Simulation summary

P-4m2 AlGaAs2(112) [zincblende (110)] on F-43m SiGe(110), fit 2 was studied in r²SCAN+rVV10 (remark: not checked against measurements), where its valence-band edge of AlGaAs2 above that of SiGe equals -0.60 eV and its conduction-band edge of AlGaAs2 above that of SiGe equals 0.09 eV. F-43m BeSe(110) on R-3c Ga2O3(01-12) was studied in r²SCAN+rVV10 with HSE06 band edges, where its valence-band edge of BeSe above that of Ga2O3 equals 3.43 eV and its conduction-band edge of BeSe above that of Ga2O3 equals 2.13 eV.